Formula, Symmetry, Case, Theory, Result
B19 TiPt, Pmma, on the lattice of MoPt, DFT-PBEsol, electronic DOS in a window of about ±0.2 eV centered on the Fermi energy 0.989 states/eV per atom; ⟨vF⟩ 3.316 10⁵ m/s
B3N2P, I-4m2, "+2% biaxial strain in the (100) plane, other dimensions held", GFN1-xTB (tight binding), E_strain 13.53 meV per atom; direction-averaged in-plane stress σip (positive for tension) 13.31 GPa